compound & symmetry & system & method & remark & result \\
\hline
BeZnSe₂ & Pna2₁ & (110) surface, top layer Zn, then Se, from the bulk band edges & HSE06 & - & ionization potential 6.33 eV \\
1T-VSe₂ & - & dilute Pd solute & r²SCAN+rVV10 & it replaces V & heat of solution at saturation 0.23 eV; change of volume 5.0 Å³ per solute atom \\
NbGaCa₂O₆ & C2/m & (111) surface, top layer half a plane of O, then half a plane of O and O, from the bulk band edges & r2SCAN & - & electron affinity 3.18 eV \\
CoFeMnAl & Fm3̄m & random alloy & r2SCAN & The cell didn't keep the structure that is given, since it was strained by 4%, so its values are those of a distorted form & volume 12.3 Å³/atom \\
zircon-type ScPO₄ & I4₁/amd & substitutional nitrogen impurity at the oxygen site (N_O), growth conditions most conducive to defect formation & r²SCAN with HSE06 band edges & - & formation energy with Fermi level in mid gap 1.54 eV \\
BaCaGa4O8 & Imm2 & Ca on Ba's site, in the growth that favours it most & r²SCAN with HSE06 band edges & - & formation energy with Fermi level at valence band top (charge +1) -0.44 eV; formation energy with Fermi level at valence band top (charge 0) 0.77 eV \\
AgMn3Cr8S16 & R3m & (10-11) surface, ending in S (out of 3 S) over Cr, 3 S, S and Mn & r2SCAN & - & work function 5.85 eV \\
GaAgSeS & I2₁2₁2₁ & (101) surface, top layer Ag, then S, from the bulk band edges & r2SCAN & - & electron affinity 4.44 eV \\
sapphire (Al₂O₃) & - & lanthanum-copper pair (La_Al–Cuᵢ) & HSE06 & La_Al–Cu_i(+4) may not be converged; shallow levels aren't counted & highest stable charge 4 e \\
LiN₃ & C2/m & substitutional sulfur impurity at the nitrogen site (S_N), Wyckoff site 4i, x = 0.38, y = 0, z = 0.26 & HSE06 & further charges may be stable & transition level above valence band (+1/0) 2.15 eV; transition level below conduction band (+1/0) 2.87 eV; transition level above valence band (0/-1) 2.81 eV; transition level below conduction band (0/-1) 2.21 eV \\
NiCu₄Si₂S₇ & P1 & (102) surface, top layer 1.5 Cu (out of Cu₄NiSi₂), then 7 S, from the bulk band edges & r2SCAN & - & ionization potential 5.39 eV \\
ZnGaInO₄ & P2/m & substitutional hafnium impurity at the indium site (Hf_In), ordered alloy phase & HSE06 & - & net spin moment (charge +1) 0 μB \\
Bi₂Ca₂Sr & P3̄m1 & (0001) surface, top layer Ca, then Bi & r²SCAN+rVV10 & - & outer atoms move out from slab middle (Ca) -0.09 Å \\
Zn₄Se₃S & R3m & vacant zinc site (Va_Zn), Wyckoff position 3a (0, 0, 0.25) & r²SCAN with HSE06 band edges & - & transition level above valence band (-1/-2) 1.13 eV; transition level below conduction band (-1/-2) 1.34 eV \\
YLuO₃ & Ia3̄ & random alloy & r2SCAN & - & mean nearest neighbour distances (Y–O) 2.28 Å; mean nearest neighbour distances (Lu–O) 2.24 Å \\
trigonal TbH₃ & - & (101̄1) surface, top layer 2 H, then H and Tb & r2SCAN & - & tensile surface stress averaged over directions 0.7 N/m \\
AlAs & - & sulfur diffusing interstitially, net charge 0 & HSE06 & - & migration barrier (in all three dimensions) 0.92 eV \\
Mg3Se2S & Cc & interstitial H, in the growth that favours it most & r²SCAN+rVV10 with HSE06 band edges & - & formation energy with Fermi level in mid gap 2.10 eV \\
TaAlO₄ & C2/m & interstitial tantalum (Taᵢ) & r²SCAN with HSE06 band edges & - & emission width at 300 K (hole capture at charge +3) 0.65 eV \\
SrTeO₃·H₂O & P2₁/c & - & r²SCAN+rVV10 & - & energy above hull 0.0 meV/atom; cohesive energy 4.34 eV/atom; density 4.33 g/cm³; formation energy with spin-orbit coupling -1.765 eV/atom \\
SnTe & Pnma & substitutional antimony impurity at the tin site (Sb_Sn), growth conditions most conducive to defect formation & r²SCAN+rVV10 with HSE06 band edges & - & formation energy with Fermi level at valence band top (charge +1) 0.11 eV; formation energy with Fermi level at valence band top (charge 0) 0.58 eV; formation energy with Fermi level at valence band top (charge -1) 1.76 eV \\
ZnSb₂O₄ & P4₂/mbc & zinc-on-antimony antisite defect (Zn_Sb) & r²SCAN with HSE06 band edges & - & unpaired electrons (charge +1) 0.00; unpaired electrons (charge 0) 1; unpaired electrons (charge -1) 0.00 \\
DyRbS₂ & R3̄m & substitutional zirconium impurity at the dysprosium site (Zr_Dy) & r²SCAN+rVV10 with HSE06 band edges & further charges may be stable; 4f levels left out & transition level above valence band (+1/0) 2.45 eV; transition level below conduction band (+1/0) 0.74 eV \\
CoRb₂F₄ & I4/mmm & (100) surface, top layer CoRb2F4, then CoRb2F4, from the bulk band edges & r²SCAN+U & - & electron affinity 1.01 eV \\